DFT results

According to r2SCAN+rVV10, the reaction Al-O + NH3 → Al-NH2 + H-O of one molecule with one Al-O bond in amorphous Al2O3 (at one 1.82 Å bond picked as typical, with the attacked Al bonded to 5 O, and the leaving O to 3 Al at angles of 118° and 132° to the bond, in the product) (remark: a learned potential made the glass; other bonds change too; the attacked bond doesn't fully break) has a distance from the attacked Al to the leaving O of 1.86 Å, a distance from the attacked Al to the molecule's N of 1.91 Å, a distance from the molecule's N to the transferred H of 2.55 Å and a distance from the leaving O to the transferred H of 0.98 Å.